## second transition state in the aqueous cleavage of the Si-O bond of Si(OH)F2-OSiH3 (a cluster model of SiO2) by NH2OH (by its O), 3 further explicit waters, etchant at 1 mol/L, associative path; at this point: Si-O forms
B3LYP-D4/C-PCM results
interatomic distance r(Si-O) for the bond to the departing group: 1.680 angstrom
imaginary frequency magnitude: 81 cm⁻¹
incipient Si–O bond length: 2.524 angstrom
entering group–reaction centre–leaving group angle: 78 degrees

## intermediate in the aqueous cleavage of the Si-O bond of Si(OH)3-OHf(OH)3 (a cluster model of a silicate of Hf) by HF2⁻, 3 further explicit waters, etchant at 1 mol/L, associative path; at this point: adduct
B3LYP-D4/C-PCM results
interatomic distance r(Si-O) for the bond to the departing group: 1.892 angstrom
new Si–F bond length: 1.716 angstrom
∠(new bond, bond to LG): 176 degrees

## the second transition state in the aqueous cleavage of the Si-O bond of SiF3-OSi(OH)2F (a cluster model of SiO2) by HF2⁻, 3 further explicit waters, etchant at 1 mol/L, associative path; at this point: Si-F forms and H transfer
B3LYP-D4/C-PCM results
interatomic distance r(Si-O) for the bond to the departing group: 1.695 angstrom
imaginary frequency magnitude: 87 cm⁻¹
incipient Si–F bond length: 2.420 angstrom
entering group–reaction centre–leaving group angle: 81 degrees

## gas-phase reaction Si(CH3)3(OCH3) + Si(NH2)4 → Si(CH3)3(NH2) + Si(NH2)3(OCH3), second reactant: a molecular model of an amino group; surface modeled: silicon nitride
ωB97X-D3(BJ) results
first reactant's reacting Si–O bond length: 1.66 angstrom
Mayer bond order of the reacting Si-O bond in the first reactant: 1.12
Si partial charge in the first reactant (Hirshfeld scheme): 0.43 e
length of the silicon–nitrogen bond that reacts in the second reactant: 1.72 angstrom
Si-N Mayer BO (reacting bond, reactant 2): 1.18
Hirshfeld charge of the silicon atom in the second reactant: 0.46 e

## gaseous Si(OtBu)⁺, singlet, cation of: (tert-butoxo)silicon
ωB97X-D3(BJ) results
d(Si–O): 1.528 angstrom

## fourth transition state in the aqueous cleavage of the Si-O bond of Si(OH)2F-OSiH3 (a cluster model of SiO2) by water, 3 further explicit waters, in pure water, associative path; at this point: Si-O breaks
B3LYP-D4/C-PCM results
interatomic distance r(Si-O) for the bond to the departing group: 2.221 angstrom
imaginary frequency magnitude: 137 cm⁻¹

## second intermediate in the aqueous cleavage of the Si-O bond of Si(OH)2-O in the ring Si(OH)2O(SiH2O)2 (a cluster model of strained SiO2) by water, 3 further explicit waters, in pure water, associative path; at this point: adduct
B3LYP-D4/C-PCM results
interatomic distance r(Si-O) for the bond to the departing group: 1.681 angstrom

## transition state in the aqueous cleavage of the Si-O bond of Si(CH3)(OH)2-OSi(OH)3 (a cluster model of a low-k organosilicate) by water (helped by H3PO4), 3 further explicit waters, etchant at 1 mol/L, direct path with no adduct; at this point: Si-O forms, Si-O breaks and 2 H transfers
B3LYP-D4/C-PCM results
interatomic distance r(Si-O) for the bond to the departing group: 1.898 angstrom
imaginary frequency magnitude: 558 cm⁻¹
incipient Si–O bond length: 1.949 angstrom
entering group–reaction centre–leaving group angle: 179 degrees